Computed values

1. IrSiP (Pmn2_1, #31): HSE06 calculated band gap 0.48 eV
2. Ti3O3N2 (C2/m, #12): HSE06 calculated band gap 2.80 eV
3. Zr3Ta3N (Fd-3m): HSE06 calculated band gap 0.00 eV
4. SnCo4Zr (F-43m, #216): r2SCAN calculated band gap 0.00 eV
5. AcRaS2 (Fd-3m, #227): r2SCAN calculated band gap 0.00 eV
6. AlScCaSiO6 (P2_1/c, #14): HSE06 calculated band gap 6.95 eV
7. Ti5KO4 (P6_3mc, #186): r2SCAN+rVV10 calculated band gap 0.00 eV
8. Be4Se3S (Pmn21): HSE06 calculated band gap 4.20 eV
9. CaUZr22O24N16 (Pm): r2SCANh calculated band gap 2.69 eV
10. GaZn3AgS5 (P1, #1): DD-r2SCANH with spin-orbit coupling calculated band gap 3.34 eV
11. calcium-ferrite-type CaGa2O4 (Pnma): G0W0 with spin-orbit coupling calculated band gap 5.65 eV
12. Hf2CeON3 (Pnma, #62): HSE06 calculated band gap 1.28 eV